Computed values

Cu_Ni substitutional defect at the (110) twin boundary of MnP-type NiSi, solute coverage 1.47 atoms/nm² by PBEsol (remark: not checked against measurements) → segregation energy at the most favourable site relative to the corresponding bulk NiSi site, negative if bound -0.25 eV